According to SevenNet-0+D3(BJ) (machine-learned potential), monoclinic Sr2GaTaO6 (space group C2/m) has a heat of formation of -2.89 eV atom⁻¹. At the DFT-r2SCAN level, Sn3Ge4SeTe6 (space group Cm) (-2% biaxial strain in the (001) plane) shows a V/N of 28.9 Å3/atom. At the MACE-MPA-0 (machine-learned potential) level, trigonal YScMn2O6 (space group P-3m1) (remark: not the ground state) shows a V/N of 12.4 Å3/atom. At the HSE06@PBE level, orthorhombic Zr2GeSiO8 (space group Cmmm) shows a calculated Eg of 3.07 eV. According to AM05, tetragonal W3MoO12 (space group P4) (-3.6% biaxial strain parallel to (100)) has an electron band mass of 0.22 m_e. At the DFT-PBEsol level, monoclinic CuCr2S2Te2 (space group Cm) (-0.75% biaxial strain parallel to (100)) shows a calculated Eg of 0.00 eV. According to DFT-PBE, TiCoGe (space group P-62m) (+1.2% biaxial strain in the (11-20) plane) has a V/N of 13.9 Å3/atom. According to MACE-MPA-0 (machine-learned potential), orthorhombic TiTaCo2Si2 (space group Pmn21) (+1.5% uniaxial deformation along [001], cell otherwise fixed) has an energy relative to the unstrained structure of 3.219 meV per atom and a uniaxial stress (tension positive) of 5.167 GPa.